Computed values

formula; symmetry; functional; average QTAIM charge of Zr [e]; average QTAIM charge of P [e]; average QTAIM charge of O [e]
monoclinic ZrPO₄; Cm; r²SCAN; 2.73; 3.14; -1.47